DFT results

Within RPBE//r²SCAN+rVV10, the reaction H* + H* → H2(g) (recombinative desorption) at neighbouring atoms of two dimers in one row (Si-H and Si-H) on Si(001)-(2×1)-H surface, one As atom located just below the surface reaction site (A = 2.36 nm² per surface cell) (remark: not checked against measurements) is found to have an energy of reaction to the separated products of 1.01 eV, an energy of reaction to the adsorbed products (desorption not included) of 1.06 eV and a ΔE_des of the gaseous product of -0.05 eV.
CF₃(ads) → CF₂(ads) + F(ads) on the Ir(111) surface was studied in r²SCAN+rVV10//rev-vdW-DF2 (remark: not checked against measurements), where its reaction energy with each species adsorbed separately equals 0.13 eV.
Within optB88-vdW//rev-vdW-DF2, the reaction Al(CH3CH(CH2)CH3)(iPr-amd)* → Al(iPr-amd)* + CH3CH(CH2)CH3* on Al/Co-terminated CoAl(110) (iPr-amd: N,N'-diisopropylacetamidinate) (remark: this method puts whole depositions too far uphill) is found to have a reaction energy with each species adsorbed separately of -0.17 eV.
Within HSE06-D3(BJ)//r²SCAN+rVV10, the etch step *Hf + *OH + HBr(g) → *Hf-Br + H2O(g) (HBr turning OH into H2O) on aminated monoclinic HfO2(001), with 3.8 bridging NH2 and 3.8 bridging OH per nm² (1.06 nm² cell) (remark: not checked against measurements; other bonds change too; the surface is metastable, as it has a lower form) is found to have a reaction energy from the separated reactants to the separated products of 0.49 eV, a reaction energy before product desorption, relative to the separated reactants of -1.65 eV and an energy change on desorption of the gaseous product of 2.14 eV.
Within rev-vdW-DF2, Mo(CO)₂(a) → Mo(CO)(a) + CO(a) on the molybdenum (110) surface (remark: this method puts whole depositions too far uphill) is found to have a reaction energy with each species adsorbed separately of 0.50 eV.
the reaction Al(CH3CH(CH2)CH3)2(CH2CHCH2)* → Al(CH3CH(CH2)CH3)(CH2CHCH2)* + CH3CH(CH2)CH3* on Al/Ni-terminated NiAl(110) was studied in RPBE//rev-vdW-DF2 (remark: this method puts whole depositions too far uphill), where its reaction energy with each species adsorbed separately equals -0.14 eV.
The reaction SiH2Cl* → SiHCl* + H* (decomposition of an adsorbed fragment; the group's H moves to a surface Si atom that is bonded to its site, and its Si atom bonds to a surface Si atom that is bonded to its site) at neighbouring atoms of two dimers in one row (Si-SiH2Cl and Si-Cl) on otherwise clean Si(001)-2×1 (2.36 nm² cell) was studied in r²SCAN+rVV10 (remark: not checked against measurements; a bare dimer is flat rather than buckled in some state), where its net energy change on reaction, ΔE equals -0.16 eV.
Si₂H₆(ads) → 2 SiH₃(ads) on Ru(0001) with 5.9 preadsorbed O atoms per nm² (in-plane cell area 1.02 nm²) was studied in r²SCAN+rVV10//rev-vdW-DF2 (remark: not checked against measurements; an adsorbate has partly split; it may split as it lands), where its reaction energy with each species adsorbed separately equals -0.10 eV.